DFT results

Within r2SCAN, Al7Ga2P3As6 (Cm) is found to have a hole mass (harmonic mean over directions) of 0.269 m_e.
A chlorine substitutional on oxygen (Cl_O) (site 1 of 6) in Ba3Sr3P4O16 (C2/m) (site fraction 1/16) was studied in PBEsol, where its net spin moment of the cell equals 1 μB and its largest spin moment on one atom equals 0.104 μB.
An iron substitutional on gallium (Fe_Ga) (site 1 of 3) in InGa3Te4 (P3m1) (site fraction 1/12) was studied in LDA (remark: doubtful: it includes the strain energy of another functional's geometry), where its substitution energy equals 2.15 eV.
an InGaP2(11-20) slab (R-3m) (film thickness 3.7 Å) was studied in PBEsol, where its mean distance to the nearest neighbour equals 2.376 Å, its distance between the film's outermost nuclei equals 2.114 Å and its shortest distance between two atoms equals 2.324 Å.